InGaZnO4 quenched into the amorphous state at 270 K ps⁻¹, Zn atom (neighbours O at 1.82, 1.87 and 1.99 Å; nearest metal Zn at 2.90 Å; 2.66 Å from the defect) at interstitial H (charge +1; as a hydroxyl; nearest metals Zn at 2.3 Å, In at 2.6 Å, Ga at 2.6 Å, Zn at 2.7 Å and In at 3.0 Å) by HSE06 on r2SCAN geometries (remark: such values missed their lab check; a learned potential made the glass) → ⁶⁷Zn quadrupole coupling C_Q (eQV_zz/h) 53.1 MHz, electric-field-gradient (EFG) asymmetry η 0.74
amorphous In-Zn mixed oxide with a molar In-to-Zn ratio of 1:3, Zn atom (bonded to 4 O; 3.63 Å from the defect) at an O vacancy (charge +2; the missing O was bonded to 2 In and 2 Zn; nearest metals In at 1.6 Å, Zn at 2.8 Å, In at 2.8 Å, Zn at 3.2 Å and Zn at 3.2 Å) by DFT (r2SCAN) (remark: such values missed their lab check; a learned potential made the glass; includes a lasting rearrangement of the glass) → ⁶⁷Zn quadrupole coupling C_Q (eQV_zz/h) 37.2 MHz, electric-field-gradient (EFG) asymmetry η 0.80